Simulation summary

r2SCAN meta-GGA gives cubic Bi$_{4}$Th$_{3}$ in I$\bar{4}$3d, No. 220 a net magnetic moment of 0.00 μB/atom. r2SCAN meta-GGA predicts that Nb3B2 in P4/mbm has a net magnetic moment of 0.00 μB/atom. r2SCAN+rVV10 gives orthorhombic NiGeTe in Pca2$_{1}$, No. 29 a net magnetic moment of 0.00 μB/atom. r2SCAN+rVV10 predicts that orthorhombic AcLaCl$_{6}$ in Pmma, No. 51 has a net magnetic moment of 0.00 μB/atom. vdW-DF3-opt2 predicts that orthorhombic AlNaK$_{2}$P$_{2}$ in Ibam, No. 72 has a net magnetic moment of 0.00 μB/atom. r2SCAN meta-GGA predicts that tetragonal NiTi$_{2}$C$_{2}$ in I4/mmm, No. 139 has a net magnetic moment of 0.00 μB/atom. r2SCAN meta-GGA predicts that Cs7Sm2Zn7 in P-3m1 (remark: 4f moments left out) has a net magnetic moment of 0.00 μB/atom. r2SCAN meta-GGA gives KIF2 in P4/mmm a net magnetic moment of 0.00 μB/atom. rev-vdW-DF2 gives HfTe3 in P21/m a net magnetic moment of 0.00 μB/atom. r2SCAN+U gives orthorhombic Mn$_{15}$LiO$_{32}$ in Fmmm, No. 69 (remark: the magnetic order is undecided) a net magnetic moment of 0.25 μB/atom. r2SCAN+U gives monoclinic PdFeF$_{6}$ in C2/c, No. 15 a net magnetic moment of 0.00 μB/atom. r2SCAN+rVV10 predicts that orthorhombic MnLi$_{2}$PO$_{3}$N in Pmn2$_{1}$, No. 31 has a net magnetic moment of 0.00 μB/atom. r2SCAN+D4 predicts that hexagonal lanthanum oxyhydroxide in P6$_{3}$mc, No. 186 has a net magnetic moment of 0.00 μB/atom. DFT (PBE) gives tetragonal ordered Mg$_{0.5}$Zn$_{0.5}$F$_{2}$ in I$\bar{4}$m2, No. 119 a net magnetic moment of 0.00 μB/atom. DFT (PBEsol) predicts that tetragonal AgCs$_{3}$C$_{4}$ in I$\bar{4}$m2, No. 119 has a net magnetic moment of 0.00 μB/atom. r2SCAN meta-GGA gives trigonal ReTl$_{2}$F$_{6}$ in P$\bar{3}$m1, No. 164 a net magnetic moment of 0.00 μB/atom.